First-principles data

MgO (magnesium oxide) [Fm-3m] by r2SCAN -> distance from O to Mg (the 6 nearest Mg) 2.10 Å, stretching force constant between O and Mg (the 6 nearest Mg) 1.4 eV/Å²